We ran DFT (PBEsol) on a neutral O vacancy (site 2 of 4) in sodium lanthanum titanate (space group #31) (40-atom cell) (remark: doubtful: the moment doesn't fit the electron count, so bands are partly filled on this k-mesh) and found that its total spin magnetic moment of the cell is 1.482 μ_B and its max. atomic spin moment m<sub>s</sub> is 0.101 μ_B.